When LaPt2B2C in I4/mmm is calculated with r2SCAN, the mean atoms-in-molecules (AIM) charge on La is 1.75 e, the mean atoms-in-molecules (AIM) charge on Pt is -0.60 e, the mean atoms-in-molecules (AIM) charge on B is 0.95 e and the mean atoms-in-molecules (AIM) charge on C is -2.44 e.

We ran r2SCAN on orthorhombic HoSeF in Pnma, no. 62 and found that its average Bader volume per Ho atom is 14.7 Å³, its average Bader volume per Se atom is 34.9 Å³ and its average Bader volume per F atom is 13.0 Å³.

When cubic CrMn in Pm-3m, no. 221 is calculated with r2SCAN, the reflectance at 450 nm is 42 %, the reflectance at 550 nm is 37 %, the reflectance at 633 nm is 37 % and the reflectance at 650 nm is 38 %.

When hexagonal Sr₂AuZnSn₂ in P-6m2, no. 187 is calculated with r2SCAN (remark: metallic, and in good metals electrons carry most of the heat), the bulk/shear modulus ratio is 1.82, the longitudinal sound velocity is 3.49 km s⁻¹, the transverse elastic wave velocity vt is 1.97 km s⁻¹, the vm is 2.19 km s⁻¹, the θ_Debye is 212 K and the κph,min is 0.44 W m⁻¹ K⁻¹.

When RhAu2In2Bi2 in C2/m is calculated with r2SCAN, the density of states at the Fermi level is 0.37 per eV per atom.

We ran r²SCAN+rVV10 on La4Bi2N2Se in C2/m and found that its cell volume per atom is 29.5 Å^3/atom.

When cubic WCrMnGa in F-43m, no. 216 is calculated with r2SCAN, the average Bader volume per W atom is 16.8 Å³, the average Bader volume per Cr atom is 10.8 Å³, the average Bader volume per Mn atom is 11.8 Å³ and the average Bader volume per Ga atom is 12.8 Å³.

When orthorhombic Sc₂Ru₃Al in Cmmm, no. 65 is calculated with r2SCAN, the maximum ρλ over the transport axes is 10.2 ×10⁻¹⁶ Ω m².

We ran r2SCAN on tetragonal Ag₁₅ZnIn₄ in P4/mmm, no. 123 and found that its density of states at the Fermi level is 0.28 per eV per atom.

We ran r²SCAN+rVV10 on rhombohedral La₈As₃Se₅ in R-3m, no. 166 (remark: metallic, and in good metals electrons carry most of the heat) and found that its bulk/shear modulus ratio is 1.80, its longitudinal sound velocity is 4.52 km s⁻¹, its transverse elastic wave velocity vt is 2.55 km s⁻¹, its vm is 2.84 km s⁻¹, its θ_Debye is 276 K and its κph,min is 0.57 W m⁻¹ K⁻¹.

When tetragonal MgAgAu₁₄ in P4/mmm, no. 123 is calculated with r2SCAN, the Au–Au nearest-neighbor distance is 2.88 angstrom, the shortest Mg–Au distance is 2.89 angstrom and the shortest Ag–Au distance is 2.90 angstrom.

We ran r2SCAN on monoclinic Hf₃Pd₂Si₄ in C2/m, no. 12 and found that its ε2^inter(0.5 eV) is 69, its ε2^inter(0.75 eV) is 39, its ε2^inter(1 eV) is 29, its ε2^inter(1.25 eV) is 27, its ε2^inter(1.5 eV) is 26 and its ε2^inter(2 eV) is 20.

We ran r2SCAN on Pd6PtZn in P4/mmm and found that its saturation magnetisation μ_0M_s is 0.14 T and its DOS spin polarization at EF is -42 %.

When rhombohedral cadmium cyanamide in R-3m, no. 166 is calculated with GW (G0W0 from r²SCAN), the calculated energy band gap is 4.18 eV.

We ran r²SCAN+rVV10 on C18H17IO3 in P21 and found that its E_hull is 193 meV/atom, its E_coh per atom is 4.98 eV per atom, its mass density is 1.77 g/cm³ and its heat of formation with spin-orbit effects included is -0.149 eV per atom.

When tetragonal Cs₂HfIBr₅ in I4mm, no. 107 is calculated with r²SCAN+rVV10, the E_hull is 7 meV/atom, the E_coh per atom is 3.74 eV per atom, the mass density is 4.93 g/cm³ and the heat of formation with spin-orbit effects included is -1.836 eV per atom.